With DFT-r2SCAN, we obtain for S on As's site with added H near the interface of Al2O3 on As-terminated In0.5Ga0.5As(001) (4.0 Å into the In0.5Ga0.5As from interface 1, the upper As-terminated (001) face of In0.5Ga0.5As against Al2O3) (remark: one site in one model; shallow levels aren't counted) a stable charge across the gap of In0.5Ga0.5As of 0.00 e.